Simulation summary

Fe₄Si₃Ge₃ (C222) (+0.75% axial strain in the [001] direction) was studied in r2SCAN meta-GGA, where its energy relative to the unstrained cell equals 0.507 meV/atom and its uniaxial stress, positive in tension equals 1.800 GPa. wurtzite InSb (P6₃mc) (+2.4% axial strain in the [0001] direction) was studied in SCAN, where its energy relative to the unstrained cell equals 4.821 meV/atom and its uniaxial stress, positive in tension equals 2.021 GPa. Within PET-OMat-S+D3(BJ) (machine-learned potential), BeCu₂GeS₄ (I4̄) ((001)-plane biaxial strain: -0.5%) is found to have an energy relative to the unstrained cell of 0.306 meV/atom and a mean in-plane stress, positive in tension of -0.591 GPa. Sn₂Pb₃Si₃ (Amm2) ((001)-plane biaxial strain: -0.75%) was studied in r2SCAN meta-GGA, where its energy relative to the unstrained cell equals 0.795 meV/atom and its mean in-plane stress, positive in tension equals -0.556 GPa. ScAgHfS₄ (Imma) (uniaxial ε_[010] = -3%, ε⊥ = 0) was studied in r2SCAN meta-GGA, where its energy relative to the unstrained cell equals 7.271 meV/atom and its uniaxial stress, positive in tension equals -3.496 GPa. Within SOGGA, In₄GaAsSb₄ (Imm2) ((001)-plane biaxial strain: +0.8%) (remark: doubtful) is found to have an energy relative to the unstrained cell of 0.732 meV/atom. AgSn2Sb (R-3m) (-0.5% biaxial strain in the (0001) plane) was studied in MACE-MPA-0 (machine-learned potential), where its energy relative to the unstrained cell equals 0.101 meV/atom and its mean in-plane stress, positive in tension equals -0.121 GPa. Within rev-vdW-DF2, SbSe₂ (C2/m) ((001)-plane biaxial strain: +1%) is found to have an energy relative to the unstrained cell of 0.743 meV/atom and a mean in-plane stress, positive in tension of 0.464 GPa.